Calculated properties

## tetragonal Hg4SSeTe2 in #123
DFT-LDA results
DOS within ~0.2 eV of EF: 0.501 states/eV per atom

## trigonal Ga2S2Se in #164, at 1 GPa
DFT (r2SCAN) results
DOS within ~0.2 eV of EF: 0.287 states/eV per atom

## CoBr2, sheet, +0.8% uniaxial strain along a shortest lattice vector
DFT (PBEsol) results
DOS within ~0.2 eV of EF: 1.603 states/eV per atom
spin polarization near the Fermi level: -90.13 %
largest on-site spin moment: 2.363 μ_B
elastic strain energy: 0.076 meV per atom
uniaxial stress (tension positive): 0.171 N/m

## CrB-type calcium monosilicide
DFT (r2SCAN) results
DOS within ~0.2 eV of EF: 0.380 states/eV per atom

## orthorhombic titanium molybdenum nitride Ti3MoN2 in #44, +1.5% uniaxial strain along [010]
DFT-LDA results
DOS within ~0.2 eV of EF: 0.703 states/eV per atom
elastic strain energy: 2.672 meV per atom
uniaxial stress σ (positive in tension): 4.488 GPa

## trigonal AlInPSb in #156, -3% biaxial strain in the (11-20) plane, other dimensions held
rev-vdW-DF2 results
DOS within ~0.2 eV of EF: 0.114 states/eV per atom
elastic strain energy: 19.75 meV per atom
mean in-plane stress (negative in compression): -3.973 GPa

## tetragonal GeSeTh in #139
AM05+SOC results
remark: doubtful
DOS within ~0.2 eV of EF: 0.188 states/eV per atom

## trigonal CN2Ta6 in #149, +1.2% uniaxial strain along [0001]
DFT (PBE) results
DOS within ~0.2 eV of EF: 0.289 states/eV per atom

## FeCo2NiB2 in Cm
DFT (PBE) results
DOS within ~0.2 eV of EF: 1.036 states/eV per atom
spin polarization near the Fermi level: -53.48 %
largest on-site spin moment: 2.116 μ_B

## SiGe in P63/mmc
DFT-LDA results
DOS within ~0.2 eV of EF: 0.365 states/eV per atom

## rhombohedral CMoNZr in #160
optB88-vdW results
DOS within ~0.2 eV of EF: 0.392 states/eV per atom
mean carrier speed at the Fermi energy: 4.766 10⁵ m/s

## Cd3B2Pb3C2 in P-6m2, on the lattice of Cd3B2Sn3C2
DFT (PBE) results
DOS within ~0.2 eV of EF: 0.376 states/eV per atom

## monoclinic Bi2GaSbTe6 in #8, +1.5% biaxial strain in the (100) plane
r²SCAN+rVV10 results
remark: doubtful
DOS within ~0.2 eV of EF: 0.084 states/eV per atom

## ZrTaNb2N4 in Pmm2
DFT (PBE) results
DOS within ~0.2 eV of EF: 0.355 states/eV per atom

## orthorhombic cobalt niobium silicide CoNbSi2 in #47, on the lattice of CoVSi2
DFT (PBE) results
DOS within ~0.2 eV of EF: 0.516 states/eV per atom
mean carrier speed at the Fermi energy: 2.942 10⁵ m/s
largest on-site spin moment: 0.000 μ_B

## CrSe2 in P-3m1, +1.5% biaxial strain in the (0001) plane
vdW-DF-cx results
DOS within ~0.2 eV of EF: 0.575 states/eV per atom
mean carrier speed at the Fermi energy: 3.875 10⁵ m/s
spin polarization near the Fermi level: 66.61 %
largest on-site spin moment: 2.515 μ_B